Simulation summary

crystal  symmetry  case  method  result  measured
Ca1 Mo1 O6 Sr2  Fm$\bar{3}$m, #225  -  PBEsol  polycrystalline Poisson's ratio ν (Hill average) 0.363; speed of sound (longitudinal, polycrystalline) 6.038 km/s; S-wave velocity of the polycrystalline material 2.798 km/s; Debye temperature (elastic) 390.2 K  -
B3 In1 N4  C2/m, #12  -  LDA  DOS within ~0.4 eV of E$_F$ 0.119 states/eV per atom  -
Ag2GaAlTe4  I-4  -  PET-MAD-S 1.6 (machine-learned potential)  lowest zone-center optical phonon frequency (negative if imaginary) 34.66 cm-1  -
stishovite (SiO$_2$)  P4$_2$/mnm, #136  uniaxial [110] strain of -1.2%  PBE  static relative permittivity 11.1  unstrained SiO2 (amorphous, vitreous silica): static permittivity = 4
cotunnite SrF$_2$  -  +1.2% [001]/[010] shear strain  PBE0@PBE  theoretical lowest direct bandgap 9.891 eV  -
Al8 As1 P7  Pmm2, #25  uniaxial [010] strain of -1%  PBE  d$_{max}$ from P to its first coordination shell 2.394 angstrom; average strain perpendicular to the loading direction 0.247 %  -
Hf3 Si4 Zr1  Pm, #6  (001) in-plane biaxial strain of -1.2%  PBEsol  DOS within ~0.2 eV of E$_F$ 0.237 states/eV per atom  -
Sn5Si7  P3m1  +0.8% biaxial strain in the (10-10) plane  LDA  theoretical E$_{gap}$ 0.00 eV  -